crystal & symmetry & case & theory & computed E$_{g}$ [eV] \\
\hline
Ge$_{2}$N$_{2}$O & Cmc2$_{1}$ & - & DFT-LDA & 2.71 \\
Cs$_{2}$LiBiBr$_{6}$ & Fm-3m & uniaxial [111] strain of -1% & PBE0@PBE & 4.36 \\
ordered Hf$_{0.5}$Zr$_{0.5}$O$_{2}$ & P-4m2 & - & PBE0@PBE & 6.99 \\
ordered Hf$_{0.5}$Zr$_{0.5}$S$_{2}$ & P2/m & under +6.75% shear between [010] and [100] & HSE06@PBE & 1.54 \\